Computed values

orthorhombic In3GaAsPSb2 [No. 38] was studied in WC, where its formation enthalpy equals -0.11 eV/atom.
the orthorhombic RhPt5(1 0 0) surface [No. 65] (5.8-Å-thick slab) was studied in PBEsol, where its work function Φ equals 5.70 eV.
the tetragonal LuPb2(1 0 0) surface [No. 139] (5.8-Å-thick slab) was studied in vdW-DF2 (remark: doubtful: it includes the strain energy of another functional's geometry), where its surface energy σ equals 0.64 J/m^2.
Experiment gives CuCNS (β, R3m) an optical gap of 3.6 eV (p-type, absorption edge at 345 nm, diffuse reflectance). Co substituting for Cu in 3R β-CuCNS [R3m] (25% Co) was studied in DD-r2SCANH, where its theoretical widest DOS gap near the Fermi level EF equals 3.336 eV, its theoretical energy of the lowest unoccupied state relative to the highest occupied state equals 3.336 eV, its net spin magnetic moment per cell equals 2 μB and its maximum local spin moment equals 1.870 μB.
Within r2SCAN, neutral O_i in tetragonal NiCu5In2 [No. 123] (32-atom supercell) is found to have a largest displacement of a host atom of 0.256 Å.
The (100) surface of CoNiCu [P4/nmm] (4.9 Å film) was studied in LDA, where its theoretical electronic band gap equals 0.00 eV.
Within rigid-ion Morse (force field), orthorhombic BaSr2O3 [No. 71] is found to have a minimum optical phonon frequency ω_min at the Γ point (imaginary modes negative) of 95.49 cm-1.
Within r2SCAN+SOC, neutral V_Mo in rhombohedral BaMo6Te8 [No. 148] (30-atom cell, chemical potentials of the pure elements) (remark: doubtful: it includes the strain energy of another functional's geometry) is found to have a defect formation energy of 2.01 eV.
Cd_Ga (4-fold site) in rhombohedral Ba6Ga5N [No. 167] (1 of 10 replaced) was studied in r2SCAN+SOC, where its DOS within ~0.4 eV of EF equals 0.457 states/eV per atom.
Ca_Hf in CdI2-type HfTe2 (1 of 9 replaced) was studied in vdW-DF-C09, where its DOS within ~0.4 eV of EF equals 0.282 states/eV per atom.
Y substituting for Ca (8-fold site) in Ca2Ir2GaSi [P4mm] (1 in 8) was studied in r2SCAN, where its DOS within ~0.4 eV of EF equals 0.414 states/eV per atom.
The (001) surface of TiNi2Cu [Pmmn] (13.1 Å film) was studied in MACE-MPA-0 (machine-learned potential), where its surface energy σ equals 2.02 J/m^2.